First-principles data

MgZnSi$_{2}$P$_{4}$ (I$\bar{4}$) | r2SCAN (remark: no self-trapped carrier was found) | self-trapped hole (STH) binding energy 0.00 eV
CaSc$_{2}$S$_{4}$ (Pnma) | r2SCAN (remark: no self-trapped carrier was found) | self-trapped hole (STH) binding energy 0.00 eV
CoScTe (F$\bar{4}$3m) | r²SCAN+rVV10 (remark: no self-trapped carrier was found) | self-trapped hole (STH) binding energy 0.00 eV
Ag$_{2}$CdZn$_{3}$Ga$_{2}$S$_{8}$ (P1) | r2SCAN (remark: no self-trapped carrier was found) | self-trapped hole (STH) binding energy 0.00 eV
defect chalcopyrite CdGa$_{2}$Te$_{4}$ (I$\bar{4}$) | r2SCAN (remark: no self-trapped carrier was found) | self-trapped hole (STH) binding energy 0.00 eV
HfSi$_{2}$O$_{6}$ (Ibam) | r2SCAN | self-trapped hole (STH) binding energy 0.506 eV | energy of the self-trapped hole level above the valence band maximum 1.55 eV
LiCaGaN$_{2}$ (P2$_{1}$/c) | r2SCAN (remark: no self-trapped carrier was found) | self-trapped hole (STH) binding energy 0.00 eV
wurtzite-stannite Cu$_{2}$CdSiSe$_{4}$ | r2SCAN (remark: no self-trapped carrier was found) | self-trapped hole (STH) binding energy 0.00 eV
BaSrLuBiO6 (P21) | r2SCAN | self-trapped hole (STH) binding energy 0.369 eV | energy of the self-trapped hole level above the valence band maximum 1.30 eV
theta-Al$_{2}$O$_{3}$ | r2SCAN | self-trapped hole (STH) binding energy 0.683 eV | energy of the self-trapped hole level above the valence band maximum 2.08 eV
Cu2InAlSe2S2 (P1) | r2SCAN (remark: no self-trapped carrier was found) | self-trapped hole (STH) binding energy 0.00 eV
CdZn$_{4}$Te$_{4}$Se (Imm2) | r²SCAN+rVV10 (remark: no self-trapped carrier was found) | self-trapped hole (STH) binding energy 0.00 eV
PaSbO$_{5}$ (Cmce) | r2SCAN | self-trapped hole (STH) binding energy 0.79 eV | energy of the self-trapped hole level above the valence band maximum 1.90 eV
SrAlSiN$_{3}$ (Pmn2$_{1}$) | r²SCAN+rVV10 | self-trapped hole (STH) binding energy 0.21 eV | energy of the self-trapped hole level above the valence band maximum 0.69 eV
SrCeO$_{3}$ (R$\bar{3}$) | r2SCAN | self-trapped hole (STH) binding energy 0.30 eV | energy of the self-trapped hole level above the valence band maximum 0.80 eV
ZrO$_{2}$ (P4$_{2}$/nmc) | r2SCAN | self-trapped hole (STH) binding energy 0.479 eV | energy of the self-trapped hole level above the valence band maximum 1.85 eV
Mg5CdS6 (C2/m) | r2SCAN (remark: no self-trapped carrier was found) | self-trapped hole (STH) binding energy 0.00 eV
KY2CuS4 (Cmcm) | r²SCAN+rVV10 (remark: no self-trapped carrier was found) | self-trapped hole (STH) binding energy 0.00 eV
Zn$_{2}$TeS (Cm) | r2SCAN (remark: no self-trapped carrier was found) | self-trapped hole (STH) binding energy 0.00 eV
RbPbAsO$_{4}$ (Pnma) | r2SCAN | self-trapped hole (STH) binding energy 0.733 eV | energy of the self-trapped hole level above the valence band maximum 2.49 eV
LiCaAs (Pnma) | r2SCAN (remark: no self-trapped carrier was found) | self-trapped hole (STH) binding energy 0.00 eV
C$_{4}$O$_{2}$N$_{10}$ (P2$_{1}$/c) | r²SCAN+rVV10 | self-trapped hole (STH) binding energy 0.162 eV | energy of the self-trapped hole level above the valence band maximum 0.44 eV
AsTeS$_{5}$ (P1) | r²SCAN+rVV10 (remark: no self-trapped carrier was found) | self-trapped hole (STH) binding energy 0.00 eV
inverse spinel Zn$_{2}$SnO$_{4}$ (P4$_{1}$22) | r2SCAN | self-trapped hole (STH) binding energy 0.427 eV | energy of the self-trapped hole level above the valence band maximum 1.09 eV
chalcopyrite MgSiP$_{2}$ (I$\bar{4}$2d) | r2SCAN (remark: no self-trapped carrier was found) | self-trapped hole (STH) binding energy 0.00 eV
Li3TlCl6 (C2/m) | r2SCAN | self-trapped hole (STH) binding energy 1.165 eV | energy of the self-trapped hole level above the valence band maximum 2.88 eV
HfNF (P21/c) | r2SCAN (remark: no self-trapped carrier was found) | self-trapped hole (STH) binding energy 0.00 eV
kesterite-type Cu$_{2}$MgSnSe$_{4}$ | r²SCAN+rVV10 (remark: no self-trapped carrier was found) | self-trapped hole (STH) binding energy 0.00 eV
BaCaGaF7 (P21/c) | r2SCAN | self-trapped hole (STH) binding energy 1.978 eV | energy of the self-trapped hole level above the valence band maximum 4.68 eV
Cu$_{2}$SiS$_{3}$ (Cmc2$_{1}$) | r2SCAN (remark: no self-trapped carrier was found) | self-trapped hole (STH) binding energy 0.00 eV
In$_{2}$GeS (I$\bar{4}$2d) | r²SCAN+rVV10 (remark: no self-trapped carrier was found) | self-trapped hole (STH) binding energy 0.00 eV
AgIn$_{3}$P$_{2}$Se$_{2}$ (P$\bar{4}$m2) | r²SCAN+rVV10 (remark: no self-trapped carrier was found) | self-trapped hole (STH) binding energy 0.00 eV